cubic Y₂O₃, Hf_Y–Si_Y, charge -1, C1 symmetry, local vibrational mode: the highest of 2 found about its light atoms, mainly a stretch of O-Si / HSE06 at r2SCAN's lattice (remark: its lab check passed, but had no case like this) / harmonic vibrational wavenumber: 764 cm⁻¹
amorphous InGaZnO₄ surface with 6.9 OH groups per nm², band of the scissor of CH2 bonded to C and N (mixed with the antisymmetric deformation of CH3 bonded to C; 2 modes per cell) at the reacting site before the step O-SiH2(NEt2)* + H2O → O-SiH2(OH)* + HNEt2 (earlier: SiH2(NEt2)2 binds at O-H and loses NEt2 as HNEt2), cell area 1.2 nm² / r2SCAN+rVV10 (remark: such values missed their lab check in r2SCAN+rVV10; one small patch, and a learned potential made the glass) / intensity-weighted ⟨ν̃_harm⟩: 1492 cm⁻¹ / harmonic frequency with H replaced by D: 1084 cm⁻¹
pristine Ir(111) slab, loss peak (mostly the rock of CH3 bonded to O) in the infrared difference spectrum (after less before, reacting groups only, field normal to the surface, 20 cm-1 line width) of the step OMe* + H* → MeOH (earlier: MeOH dissociates at a bond to H), cell area 1.0 nm² / r2SCAN+rVV10 (remark: such values missed their lab check in r2SCAN+rVV10; the product may have lower forms) / ω_harm: 1136 cm⁻¹
4H-SiC (P63mc), Be on Si's site next to interstitial O, 4H polytype, charge 0, Cs symmetry, local vibrational mode: the 2nd highest of 2 / PBEsol at r2SCAN's lattice (remark: may lie within the host's longitudinal optical band) / harmonic frequency calculated in the 96-atom host supercell with one k-point: 995 cm⁻¹
pristine Al(111) slab, band of the torsion of CH3 bonded to N (one mode per cell) at the reacting site after the step SiMe3(NMe2) → SiMe3* + NMe2*, cell area 1.1 nm² / GGA-PBEsol (remark: such values missed their lab check in r2SCAN+rVV10; the product may have lower forms) / ω_harm: 273 cm⁻¹
α-cristobalite SiO2(101) with 4.9 single silanols per nm², band of the bend of OH bonded to Si (mixed with the motion of the slab's own bonds; Si-O stretch of OH bonded to Si; 2 modes per cell) at the reacting site before the step O-HfCl3* + H2O2 → O-HfCl2(OOH)* + HCl (earlier: HfCl4 binds at O-H and loses Cl as HCl), 1.6 nm² cell / r2SCAN+rVV10 (remark: such values missed their lab check in r2SCAN+rVV10; less sure, as it couples to atoms that were held) / intensity-weighted ⟨ν̃_harm⟩: 864 cm⁻¹
bare Mo(110), band of the skeletal bend at CH bonded to two C and Co (mixed with the antisymmetric Co-C stretch of CH bonded to two C and Co; 2 modes per cell) at the reacting site after the step CoCp(CO)2 → Co(C5H5)(CO)* + CO*, 1.1 nm² cell / r2SCAN+rVV10 (remark: such values missed their lab check in r2SCAN+rVV10; the product may have lower forms) / intensity-weighted ⟨ν̃_harm⟩: 589 cm⁻¹ / harmonic frequency with H replaced by D: 525 cm⁻¹
zinc blende GaAs (F-43m), Mg_Ga–O_As, charge 0, Cs symmetry, local vibrational mode: the highest of 4, shared by the defect's Mg and O / HSE06 at r2SCAN's lattice / harmonic frequency calculated in the 64-atom host supercell with one k-point: 481 cm⁻¹
β-Si₃N₄(0001) (NH₂: 6.0 nm⁻², NH: 6.0 nm⁻²), band of the rock of NH2 bonded to Si (mixed with the twist of NH2 bonded to Hf and Si; the higher in wavenumber of 2 such; one mode per cell) at the reacting site after the step N-H* + N-Hf(NH2)3* → (N)2Hf(NH2)2* + NH3 (earlier: HfCl4 binds at N-H and loses Cl as HCl, then NH3 replaces the grafted group's Cl with NH2, releasing HCl (three times)), cell area 1.5 nm² / rev-vdW-DF2 (remark: such values missed their lab check in r2SCAN+rVV10; the product may have lower forms) / ω_harm: 938 cm⁻¹
hydroxylated α-Al₂O₃(0001) surface with 15.3 bridging OH groups per nm², band of the wag of SiH2 bonded to Cl and O (mixed with the scissor of SiH2 bonded to Cl and O; one mode per cell) at the reacting site after the step O-H* + SiH2Cl2 → O-SiH2Cl* + HCl, cell area 1.4 nm² / GGA-PBEsol (remark: such values missed their lab check in r2SCAN+rVV10; the product may have lower forms) / ω_harm: 877 cm⁻¹
hydroxylated m-HfO₂(-111) (2.3 terminal OH and 2.3 μ-OH per nm²), band of the bend of CH bonded to two C and Hf (mixed with the C-C stretch of CH bonded to two C and Hf; the highest in wavenumber of 6 such; 4 modes per cell) at the reacting site after the step O-H* + HfCp2Cl2 → O-Hf(C5H5)2Cl* + HCl, cell area 1.3 nm² / rev-vdW-DF2 (remark: such values missed their lab check in r2SCAN+rVV10; the product may have lower forms) / intensity-weighted ⟨ν̃_harm⟩: 1433 cm⁻¹
otherwise hydrogen-terminated Si(110) surface, band of the Si-H stretch of SiH bonded to three Si (2 modes per cell) at the reacting site before the step Br* + H* → HBr(g) (at two bonded surface atoms (Ge-Br and Ge-H)), cell area 1.3 nm² / r2SCAN+rVV10 / intensity-weighted ⟨ν̃_harm⟩: 2182 cm⁻¹ / anharmonicity-corrected wavenumber (Morse model): 2104 cm⁻¹ / harmonic frequency with H replaced by D: 1569 cm⁻¹
pristine Ru(0001) slab, band of the symmetric Ru-Si stretch of SiH bonded to three Ru (one mode per cell) at the reacting site after the step SiH3* → SiH2* + H* (earlier: SiH4 dissociates at its bond to H), cell area 1.0 nm² / GGA-PBEsol (remark: such values missed their lab check in r2SCAN+rVV10; other bonds also changed, which the equation doesn't show; the product may have lower forms) / ω_harm: 424 cm⁻¹
MgO (Fm-3m), B_Mg–V_O, charge 0, Cs symmetry, local vibrational mode: the 2nd highest of 2, an asymmetric O-B-O stretch / RPBE at r2SCAN's lattice (remark: its lab check passed, but had no case like this; may lie within the host's longitudinal optical band) / harmonic vibrational wavenumber: 749 cm⁻¹
HfSiO4 (I41/amd), B on Si's site next to a vacancy of O, charge 0, Cs symmetry, local vibrational mode: the 2nd highest of 2 / r²SCAN (remark: its lab check passed, but had no case like this; may lie within the host's longitudinal optical band) / harmonic vibrational wavenumber: 1135 cm⁻¹ / harmonic vibrational frequency with the defect's ¹¹B replaced by ¹⁰B: 1166 cm⁻¹
Ge(100)-(2×1), with one OH and one H on each dimer, and every OH on the same side of the row, band of the Hf-N stretch of N bonded to two C and Hf (mixed with the N-C stretch of CH2 bonded to C and N; the 2nd highest in wavenumber of 3 such; one mode per cell) at the reacting site after the step O-H* + Hf(NEtMe)4 → O-Hf(NEtMe)3* + HNEtMe, 1.3 nm² cell / rev-vdW-DF2 (remark: the product may have lower forms) / ω_harm: 503 cm⁻¹